DFT results

formula  space group  theory  remark  result
RbBaAs  P4/nmm  MGGAC  doubtful  directional harmonic mean hole mass ⟨1/m<sub>h</sub>*⟩⁻¹ 1.974 mₑ
Al<sub>7</sub>NP<sub>6</sub>  I-4m2  DFT-PBEsol  -  directional harmonic mean hole mass ⟨1/m<sub>h</sub>*⟩⁻¹ 0.371 mₑ; Hill-averaged shear modulus G<sub>H</sub> 48.84 GPa; Young's modulus E in the Hill approximation 125.1 GPa; stiffness matrix element C11 172.2 GPa; stiffness matrix element C12 49.92 GPa
Mg<sub>2</sub>Ga<sub>3</sub>AlO<sub>8</sub>  R3m  AM05  -  directional harmonic mean hole mass ⟨1/m<sub>h</sub>*⟩⁻¹ 1.454 mₑ
LaRhTe  F-43m  OFR2  -  directional harmonic mean hole mass ⟨1/m<sub>h</sub>*⟩⁻¹ 0.228 mₑ
Li<sub>2</sub>HgSe<sub>2</sub>  I4/mmm  DFT (LDA)  -  directional harmonic mean hole mass ⟨1/m<sub>h</sub>*⟩⁻¹ 0.567 mₑ
Be<sub>2</sub>CdSe<sub>3</sub>  Cc  HISS  -  directional harmonic mean hole mass ⟨1/m<sub>h</sub>*⟩⁻¹ 0.425 mₑ; Hill-averaged shear modulus G<sub>H</sub> 38.63 GPa; Young's modulus E in the Hill approximation 98.16 GPa; Γ-point frequency of the computational cell's topmost phonon branch 524.4 cm-1; VRH Poisson's ratio 0.271; longitudinal acoustic velocity (polycrystalline average) 4.939 km s⁻¹
Li<sub>2</sub>Ba<sub>2</sub>ZrSe<sub>3</sub>S<sub>2</sub>  C2/m  DFT (r2SCAN)  -  directional harmonic mean hole mass ⟨1/m<sub>h</sub>*⟩⁻¹ 0.780 mₑ; Γ-point frequency of the computational cell's topmost phonon branch 416.4 cm-1
MgHgO<sub>2</sub>  C2/c  DFT-PBEsol  -  directional harmonic mean hole mass ⟨1/m<sub>h</sub>*⟩⁻¹ 1.043 mₑ; Hill-averaged shear modulus G<sub>H</sub> 40.85 GPa; Young's modulus E in the Hill approximation 107.8 GPa; VRH Poisson's ratio 0.319; longitudinal acoustic velocity (polycrystalline average) 4.329 km s⁻¹; polycrystalline transverse sound velocity 2.230 km s⁻¹
KCsO  P4/nmm  DFT (LDA)  doubtful  directional harmonic mean hole mass ⟨1/m<sub>h</sub>*⟩⁻¹ 5.857 mₑ
Ba<sub>3</sub>Lu<sub>4</sub>O<sub>9</sub>  R32  vdW-DF-cx  -  directional harmonic mean hole mass ⟨1/m<sub>h</sub>*⟩⁻¹ 0.959 mₑ
orthorhombic SrLaNaSSe2  Cmcm  DFT (r2SCAN)  -  directional harmonic mean hole mass ⟨1/m<sub>h</sub>*⟩⁻¹ 0.950 mₑ
SnGe5S2Te4  Cm  DFT (LDA)  -  directional harmonic mean hole mass ⟨1/m<sub>h</sub>*⟩⁻¹ 0.340 mₑ
ScInTe<sub>3</sub>  Cmc2<sub>1</sub>  optB88-vdW  -  directional harmonic mean hole mass ⟨1/m<sub>h</sub>*⟩⁻¹ 0.388 mₑ
Sr<sub>3</sub>Y<sub>2</sub>Ag<sub>2</sub>O<sub>5</sub>Se<sub>2</sub>  I4/mmm  DFT-PBEsol  -  directional harmonic mean hole mass ⟨1/m<sub>h</sub>*⟩⁻¹ 0.702 mₑ; Hill-averaged shear modulus G<sub>H</sub> 29.85 GPa; Young's modulus E in the Hill approximation 79.93 GPa; stiffness matrix element C11 126.0 GPa; stiffness matrix element C12 93.94 GPa
ScWN3  Pm  EV93  -  directional harmonic mean hole mass ⟨1/m<sub>h</sub>*⟩⁻¹ 0.334 mₑ
Na<sub>2</sub>TlBiIBr<sub>5</sub>  P1  vdW-DF-C09  -  directional harmonic mean hole mass ⟨1/m<sub>h</sub>*⟩⁻¹ 1.124 mₑ